Q: What does DFT-HSE06 give for nitrogen vacancy near the Al$_{2}$O$_{3}$/Al$_{0.25}$Ga$_{0.75}$N(0001) interface (6.1 Å into the Al0.25Ga0.75N from interface 2, the N face, (000-1), of Al0.25Ga0.75N against Al2O3, at a site bonded to 4 Ga) (remark: one site in one model; a metastable level; not converged with the cell's size; this method missed its lab check)?
A: The E$_{T}$,vert(+3→+2) − E$_{V}$(Al$_{0.25}$Ga$_{0.75}$N) is 1.98 eV, the structural relaxation energy after vertical charging, q = +3 to q = +2 is 0.99 eV, the E$_{T}$,vert(+2→+3) − E$_{V}$(Al$_{0.25}$Ga$_{0.75}$N) is 0.06 eV, the structural relaxation energy after vertical charging, q = +2 to q = +3 is 0.93 eV and the 1D configuration coordinate offset ΔQ, charge states +3/+2 is 3.8 amu^½ Å.